Calculated properties

Calculations on a self-trapped hole (STH) in AsFS (No. 11) with r2SCAN+rVV10 (remark: no self-trapped carrier was found) yield a self-trapping energy E_ST of 0.00 eV.
Calculations on sulvanite-type copper niobium selenide (100) (half a plane of Cu termination above 2 Se, from the bulk band edges) with HSE06 yield an ionization energy of 5.12 eV.
Calculations on the neutral In vacancy in ordered In0.75Al0.25P (No. 215) (In-rich chemical potentials) with r²SCAN yield an unrelaxed formation energy E_f of 4.84 eV.
Calculations on the (20-1) surface of ZnSiAsP (Cc) (ending in ZnP over SiAs, from the bulk band edges) with r²SCAN yield a CBM depth below vacuum of 3.90 eV.
Calculations on the (10-12) surface of MgSiTeO6 (P-31c) (ending in 2 O over O, from the bulk band edges) with r²SCAN yield a CBM depth below vacuum of 4.46 eV.
With HSE06, we obtain for alpha-BaCu2S2 (001) (CuS termination above Cu, from the bulk band edges) an ionization energy of 4.81 eV.
With r²SCAN, we obtain for Al2S4Sn (010) (No. 66) (half a plane of Sn termination above S, from the bulk band edges) an ionization energy of 5.54 eV.
Calculations on ordered SiTe0.5Se1.5 (20-1) (No. 8) (Se termination above Se and 2 Si, from the bulk band edges) with HSE06 yield a CBM depth below vacuum of 4.04 eV.
Calculations on NiS6F2 (C2/m) with r2SCAN+rVV10 yield an E_above_hull of 212 meV per atom, a cohesive energy per atom of 3.34 eV atom⁻¹ and a density of 3.09 g/cc.
Calculations on AlBCu2S4 (110) (No. 82) (CuBS2 termination above S, from the bulk band edges) with r²SCAN yield a CBM depth below vacuum of 3.44 eV.
With r2SCAN+rVV10 with HSE06 band edges, we obtain for H vacancy in Cu(C4H4N2)(SCN) (P21) (site 2a at 0.38 0.57 0.39) a number of unpaired electrons in the 0 charge state of 1 and a number of unpaired electrons in the -1 charge state of 0.00.
With r²SCAN, we obtain for the (001) surface of Sc3IrGa2 (P4/mmm) (ending in Ga over Sc and Ga) a work function of 4.16 eV.
With r2SCAN with HSE06 band edges, we obtain for the Si vacancy in Cu2Se3Si (No. 9) (remark: further charges may be stable) a number of unpaired electrons in the 0 charge state of 0.00, a number of unpaired electrons in the -1 charge state of 1 and a number of unpaired electrons in the -2 charge state of 2.
With HSE06, we obtain for O on N's site next to a vacancy of N in beta-Si3N4 (P63/m) a complex binding energy (p-type limit, E_F = E_v, positive = bound) of -1.42 eV and a complex binding energy (E_F = E_v + E_g/2, positive = bound) of 1.42 eV.
With r2SCAN with HSE06 band edges, we obtain for an O interstitial in ordered Mg0.25Zn0.75O (No. 31) (at the chemical potential limit most favorable to the defect) a formation energy E_f of the defect with charge +1 for a Fermi level at the top of the valence band of 1.99 eV, a formation energy E_f of the defect with charge 0 for a Fermi level at the top of the valence band of 2.83 eV, a formation energy E_f of the defect with charge -1 for a Fermi level at the top of the valence band of 5.87 eV and a formation energy E_f of the defect with charge -2 for a Fermi level at the top of the valence band of 8.66 eV.
Calculations on interstitial Y in Y2TeSe2 (Immm) (in the growth that favours it most) with r2SCAN+rVV10 with HSE06 band edges (remark: further charges may be stable) yield a formation energy E_f of the defect with charge +3 for a Fermi level at the top of the valence band of -4.16 eV, a formation energy E_f of the defect with charge +2 for a Fermi level at the top of the valence band of -2.65 eV and a formation energy E_f of the defect with charge +1 for a Fermi level at the top of the valence band of -0.73 eV.